| Crystal | Space group | Functional | Shear modulus (Hill average) [GPa] | Young's modulus (Hill average) [GPa] | Elastic constant C11 [GPa] | Elastic constant C12 [GPa] | Elastic constant C13 [GPa] | Elastic constant C33 [GPa] |
|---|---|---|---|---|---|---|---|---|
| TaNi7 | P-6m2 | DFT-PBEsol | 89.36 | 238.1 | 367.7 | 186.3 | 151.0 | 415.9 |